DFT results

According to optB88-vdW//r²SCAN+rVV10, the reaction O-H* + HfCl4 → O-HfCl3* + HCl at a full inhibitor layer of CF3C2H4SH (bound by CF3C2H4SH + OH* → C3H4SF3* + H2O; 3.3 per nm²), less one molecule per cell, on amorphous HfO2 with 6.7 OH/nm² (1.19 nm² cell) (remark: not checked against measurements; one patch of a glass that a learned potential made) has an apparent activation energy relative to the separated reactants of -0.74 eV, an activation barrier from the adsorbed state of 0.79 eV, a shift of the transition-state energy by the inhibitor, inhibited less uninhibited surface, each at its best site of 0.75 eV, a reaction energy before product desorption, relative to the separated reactants of -0.90 eV and a net reaction energy with reactants and products at infinite separation of -0.60 eV.
According to r²SCAN+rVV10, the reaction [C4H9S]* + Hf(NMe2)4 → NMe2* + [C4H9S]Hf(NMe2)3 (Hf(NMe2)4 = tetrakis(dimethylamido)hafnium) at a full inhibitor layer of butanethiol (bound by BuSH → C4H9S* + ½ H2; 6.1 per nm²), less one molecule per cell, on pristine W(110) (1.48 nm² cell) (remark: not checked against measurements; from a constrained structure, not a true saddle; the reference layer relaxed to a lower form) has an apparent activation energy relative to the separated reactants of 4.54 eV and an activation barrier from the adsorbed state of 5.20 eV.
According to r²SCAN+rVV10, the reaction Co(iPr-amd)2 → Co(iPr-amd)* + iPr-amd* (Co(iPr-amd)2 = bis(N,N'-diisopropylacetamidinato)cobalt) on pristine Ru(0001) (1.57 nm² cell) (remark: this method missed its lab check on barriers; a higher saddle may lie on the way; crowded by its periodic images) has an apparent activation energy relative to the separated reactants of -3.84 eV.
At the r²SCAN+rVV10 level, the reaction MoF6 → MoF5* + F* on TiN(111) capped with a complete NH layer in place of the next N layer (0.93 nm² cell) (remark: this method missed its lab check on barriers; a structure isn't fully relaxed) shows an apparent activation energy relative to the separated reactants of -0.98 eV.